First-principles data

According to r²SCAN, the Fe–P complex (FeGa–PN) in wurtzite gallium nitride (charge -1, Cs symmetry, local vibrational mode: the 2nd highest of 3, in a phonon gap) has a kinetic energy distribution (KED) fraction for the P atom in the defect of 0.72, a fraction of the mode's kinetic energy on a Ga atom 2.20 Å from the defect's P atom (larger fraction of 2 such atoms) of 0.13, a kinetic energy fraction of the mode localized on the smaller contributor of the 2 Ga neighbors at 2.20 Å from the defect P of 0.10 and an angle of the mode eigenvector to the crystallographic c axis at the defect's phosphorus atom of 84 deg.
According to r²SCAN, C on Si's site next to vanadium (V, which isn't a vacancy) on Si's site in 4H-SiC (P63mc) (4H polytype, charge +1, Cs symmetry, local vibrational mode: the 2nd highest of 6 found about its light atoms, mostly of atoms other than the defect's C, in a phonon gap) (remark: the defect has a further local mode, which wasn't calculated) has a squared amplitude of the mode's normalized mass-weighted eigenvector on one C atom 1.66 Å from the defect's C of 0.32, a fractional contribution to the mode's kinetic energy from one C neighbor 1.67 Å from the defect C (top contributor of 2 such neighbors) of 0.21, a kinetic energy distribution (KED) fraction for the C atom in the defect of 0.10, a kinetic energy fraction of the mode localized on a C atom near the defect of 0.03 and a fraction of the mode's kinetic energy on a C atom 1.67 Å from the defect C (smaller fraction of 2 such atoms) of 0.02.
According to r²SCAN, the Mg–N complex (MgHf–NO) in HZO (#7) (polar orthorhombic phase, Hf and Zr in alternate (001) planes, charge +3, at a 3-fold site of O, C1 symmetry, local vibrational mode: the 2nd highest of 3, an asymmetric O-N-O stretch) has a kinetic energy distribution (KED) fraction for the N atom in the defect of 0.62, a fraction of the mode's kinetic energy on one O atom 1.27 Å from the defect N atom of 0.20 and a fraction of the mode's kinetic energy on one O atom 1.26 Å from the defect N atom of 0.17.